DFT results

## yttrium scandium indium nitride Y2Sc3InN6 (space group C2/m, monoclinic), neutral vacancy on the scandium sublattice (V(Sc)) (site 1 of 2), supercell of 24 atoms
r2SCAN meta-GGA results
average outward relaxation of the first-neighbor shell around the defect: 0.160 Å
maximum host-atom displacement: 0.172 Å